Computed values

SCAN run on thortveitite-type Mn2V2O7, biaxially strained by +3% in the (100) plane finished: net magnetic moment μ = 0.91 μB per atom
WC run on alpha-MoB2 (P6/mmm), +0.75% shear strain between [0001] and [11-20] finished: electronic density of states near the Fermi level (within about 0.2 eV) = 0.497 states/eV per atom, average vF = 6.392 10⁵ m/s
DFT (PBE) run on WCrB8 (C2/m), -1.5% biaxial strain in the (100) plane finished: unit-cell parameter a = 7.524 Å, lattice constant b = 2.881 Å, unit-cell edge length c = 7.333 Å, volumetric mass density = 6.806 g cm⁻³, mean distance to the closest neighbouring atom = 1.826 Å, shortest W–neighbor distance in the first coordination shell = 2.186 Å
PET-OMat-S (machine-learned potential) run on tetragonal Co3Pt2Si10 (#139), -1.5% biaxial strain parallel to (100), zero out-of-plane strain finished: strain energy Es = 6.661 meV per atom, average in-plane stress (σxx + σyy)/2 (tensile > 0) = -5.383 GPa
DFT (PBE) run on orthorhombic PrCoP4 (#55) finished: heat of formation = -0.49 eV per atom
DFT (PBE) run on orthorhombic In2NP (#26) finished: unit-cell parameter a = 3.881 Å, lattice constant b = 6.743 Å, unit-cell edge length c = 6.345 Å, volumetric mass density = 5.492 g cm⁻³, mean distance to the closest neighbouring atom = 2.298 Å
DFT (PBE) run on tetragonal GeBiSbSe4 (#119) finished: volumetric mass density = 6.191 g cm⁻³, mean distance to the closest neighbouring atom = 2.837 Å, unit-cell parameter a = 5.799 Å, unit-cell edge length c = 11.47 Å, average distance from the Se site to its first coordination shell = 2.889 Å
GFN1-xTB (tight binding) run on rhombohedral In7P4As3 (#160) finished: frequency of the lowest Γ-point optical mode (negative values denote imaginary frequencies) = 20.67 cm^-1